Cs₂US₂Cl₄ (C2/m, #12)
functional: r2SCAN+rVV10
EFG V_zz (Cs): 1.14 ×10²¹ V/m²
EFG asymmetry parameter η at the Cs site: 0.62
magnitude of the Cs quadrupole coupling constant: 0.094 MHz
position of the highest-frequency peak in the cesium NQR spectrum: 0.019 MHz
EFG V_zz (U): -4.34 ×10²¹ V/m²
EFG asymmetry parameter η at the U site: 0.61

HfZrMnCo (P4mm, #99)
functional: r2SCAN
EFG V_zz (Hf): 7.05 ×10²¹ V/m²
EFG asymmetry parameter η at the Hf site: 0.00
magnitude of the Hf quadrupole coupling constant: 575 MHz
position of the highest-frequency peak in the hafnium NQR spectrum: 123 MHz
EFG V_zz (Zr): -2.61 ×10²¹ V/m²
EFG asymmetry parameter η at the Zr site: 0.00